compound & space group & case & method & result \\
\hline
In4Ga2P3As3 & Cm & neutral P-on-Ga antisite (next to 1 As and 3 P), 36-atom cell & r2SCAN & net spin moment of the cell 0.000 μB; largest spin moment on one atom 0.000 μB \\
TiTaAl2 & Cmmm & Mo substituting for Ta, 1 in 9 & PBEsol & density of states within about 0.4 eV of the Fermi level 0.624 states/eV per atom \\
ScGaO3 & C2/m & - & PBE & calculated band gap 3.3 eV \\
Y$_4$AgHg$_2$In & R$\bar{3}$m & - & r2SCAN & density of states within about 0.2 eV of the Fermi level 0.747 states/eV per atom \\